Compound & Case & Method & Remark & Energy cost of releasing the etch product from the surface into the gas phase [eV] \\
\hline
α-AlF3(01-12) + 1 AlF3 & reaction AlBr3* → AlBr3(g) at the added Al atom (originally bonded to 5 F), A = 1.92 nm² per surface cell & r2SCAN+rVV10 & not checked against measurements; a state may be metastable & 2.81 \\